We ran GGA-PBEsol on tetragonal RhNiCu3Al5 [P4mm] and found that its density of states within about 0.2 eV of the Fermi level is 0.311 states/eV per atom.

We ran GGA-PBEsol on CaRhC [P42/mmc] (remark: doubtful) and found that its reflectance at 589 nm is 63.29 %, its refractive index at 589 nm is 1.606 and its extinction coefficient at 589 nm is 3.272.